{"formula": "hafnium zirconate", "sg": "Pc, monoclinic", "case": "Al-W pair (Al_Hf–W_Hf), polar orthorhombic phase, Hf and Zr in alternate (001) planes, charge -2, spin 3/2, about C1 symmetry, nucleus: Hf with 7 O at 2.03 to 2.27 Å, 3.41 Å from the atom with the most spin", "xc": "hybrid DFT (HSE06)", "remark": "hardly checked against measurements for such a metal; the isotropic part lacks core polarization", "¹⁷⁷Hf Fermi contact hyperfine interaction [MHz]": 5.17, "¹⁷⁷Hf dipolar HFC A_dip (A∥ = A_iso + 2A_dip) [MHz]": 0.21}
{"formula": "m-hafnium(IV) oxide", "case": "interstitial Ag (Ag_i), charge 0, spin 1/2, about C1 symmetry, nucleus: Hf with 7 O at 2.09 to 2.32 Å and 1 Ag at 2.57 Å, 2.57 Å from the atom with the most spin", "xc": "r2SCAN on HSE06 geometries", "remark": "hardly checked against measurements for such a metal; this charge is never the stable one; the orbital term is left out, and may be large; the isotropic part lacks core polarization", "¹⁷⁷Hf Fermi contact hyperfine interaction [MHz]": 7.87, "¹⁷⁷Hf dipolar HFC A_dip (A∥ = A_iso + 2A_dip) [MHz]": 6.26}
{"formula": "zircon-type hafnium(IV) silicate", "case": "N-Si pair (N_O–Si_Hf), charge 0, spin 1/2, about Cs symmetry, nucleus: Hf with 7 O at 2.11 to 2.25 Å and 1 N at 2.41 Å, 2.41 Å from the atom with the most spin", "xc": "PBEsol on HSE06 geometries", "remark": "the isotropic part lacks core polarization", "¹⁷⁷Hf Fermi contact hyperfine interaction [MHz]": -11.7, "¹⁷⁷Hf dipolar HFC A_dip (A∥ = A_iso + 2A_dip) [MHz]": -0.61}
{"formula": "alpha-quartz silicon(IV) oxide", "sg": "P3221, trigonal", "case": "Ge-Hf pair (Ge_Si–Hf_Si), charge -1, spin 1/2, about C1 symmetry, nucleus: Hf with 5 O at 1.92 to 2.55 Å, part of the defect, 3.14 Å from the atom with the most spin", "xc": "PBEsol on HSE06 geometries", "remark": "a lower, rearranged state exists; the isotropic part lacks core polarization", "¹⁷⁷Hf Fermi contact hyperfine interaction [MHz]": 7.18, "¹⁷⁷Hf dipolar HFC A_dip (A∥ = A_iso + 2A_dip) [MHz]": 0.31}